Computed values

HSE06 gives ordered Cd0.4Hg0.2Zn0.4Se (R3m) a theoretical minimum direct band gap of 1.048 eV and a directionally averaged hole effective mass (harmonic mean) of 0.290 m₀.
evGW0@r2SCAN predicts that indium orthovanadate-V has a theoretical minimum direct band gap of 3.428 eV.
HSE06 gives ordered Mg0.4Hg0.2Zn0.4Te (R3m) (at p = 1 GPa) a theoretical minimum direct band gap of 1.505 eV.
HSE06 predicts that Pb3ZnO4 (Pmm2) (with the lattice vectors of ZnSn3O4) has a theoretical minimum direct band gap of 2.518 eV.
GW (G0W0 from r2SCAN) predicts that GaNaCs2Cl6 (Fm-3m) has a theoretical minimum direct band gap of 5.815 eV.
HSE06 predicts that Ba2SrBr5Cl (Cm) has a theoretical minimum direct band gap of 5.734 eV.
HSE06 predicts that ordered Cd0.5Zn0.5S0.75Se0.25 (R3m) has a theoretical minimum direct band gap of 2.203 eV.
HSE06 predicts that ZrTi2S5Se (Cm) has a theoretical minimum direct band gap of 0.842 eV and a directionally averaged hole effective mass (harmonic mean) of 0.259 m₀.